formula, symmetry, system, functional, defect's Huang-Rhys factor, room-temperature width of the acceptor's emission band [eV]
Sc₂S₃ (scandium(III) sulfide), Fddd, phosphorus dopant on a sulfur site, "the study of a defect (r2SCAN, along one configuration coordinate)", 13.6, 0.39
Cu2ZnSiSe2S2, C2, Ni on Cu's site, "the study of a defect (r2SCAN, along one configuration coordinate)", 5.9, 0.24
CdZnSi₂P₄, I-4, silver dopant on a cadmium site, "the study of a defect (r2SCAN, along one configuration coordinate)", 3.3, 0.21
Sc₂O₃ (scandium oxide), R-3c, magnesium dopant on a scandium site, "the study of a defect (r2SCAN, along one configuration coordinate)", 19.5, 0.669
stannite CuZn2InS4, I-42m, P on S's site, "the study of a defect (r2SCAN, along one configuration coordinate)", 7.5, 0.24
Mg6NiO8, Fm-3m, Li on Mg's site, "the study of a defect (r2SCAN, along one configuration coordinate)", 9.4, 0.535
KLaMo₂O₈, C2/c, niobium dopant on a molybdenum site, "the study of a defect (r2SCAN, along one configuration coordinate)", 23.6, 0.693
Ag₂HgGeTe₂S₂, C2, antimony dopant on a tellurium site, "the study of a defect (r2SCAN+rVV10, along one configuration coordinate)", 11.7, 0.23
MgB₇ (magnesium heptaboride), Imma, sodium dopant on a magnesium site, "the study of a defect (r2SCAN, along one configuration coordinate)", 7.8, 0.44
InS, Pnnm, Cd on In's site, "the study of a defect (r2SCAN, along one configuration coordinate)", 18.5, 0.38
tetragonal yttrium oxyfluoride, -, nitrogen dopant on an oxygen site, "the study of a defect (r2SCAN, along one configuration coordinate)", 28.7, 0.734
ZnInAsSe, R3m, germanium dopant on an arsenic site, "the study of a defect (r2SCAN+rVV10, along one configuration coordinate)", 6.6, 0.21